Computed values

hydroxylated α-cristobalite SiO2(101) (single silanols, 4.9 OH/nm²), band of the antisymmetric deformation of CH3 bonded to N (12 modes per cell) at the reacting site after the step O-H* + Mo(NMe2)4 → O-Mo(NMe2)3* + HNMe2, 1.6 nm² cell by GGA-PBEsol (remark: not checked against measurements; the product may have lower forms) -> IR band intensity per simulation cell (electric field along the surface normal) 30 km/mol